Calculated properties

1. interstitial W inside the layer in free-standing monolayer 2H-WSe2: r²SCAN+rVV10 equilibrium charge state at midgap 0.00 e
2. Se-site S in free-standing 2H-MoSe2 single layer: hybrid DFT (HSE06) equilibrium charge state at midgap 0.00 e, one and only stable charge state 0.00 e
3. complex of two neighboring O_S defects, one in each S plane, in free-standing single-layer 2H-MoS2: rev-vdW-DF2 equilibrium charge state at midgap 0.00 e
4. Al on In's site in free-standing monolayer InSe: dielectric-dependent range-separated hybrid r²SCAN (remark: a charge is only barely stable) equilibrium charge state at midgap 0.00 e, maximum stable defect charge q_max 1 e, minimum stable defect charge q_min 0.00 e
5. H_ad–Fe_W complex, free-standing 2H-phase WS2 single layer: r²SCAN+rVV10 equilibrium charge state at midgap 0.00 e
6. B-site N substitutional in a freestanding hexagonal BN sheet: hybrid DFT (HSE06) equilibrium charge state at midgap 0.00 e, maximum stable defect charge q_max 1 e, minimum stable defect charge q_min 0.00 e
7. Mo-site Pt in free-standing 2H-MoTe2 single layer: hybrid DFT (HSE06) equilibrium charge state at midgap 0.00 e, maximum stable defect charge q_max 1 e, minimum stable defect charge q_min -1 e
8. O2 on P's site in free-standing monolayer phosphorene: dielectric-dependent range-separated hybrid r²SCAN equilibrium charge state at midgap 0.00 e, maximum stable defect charge q_max 1 e, minimum stable defect charge q_min -1 e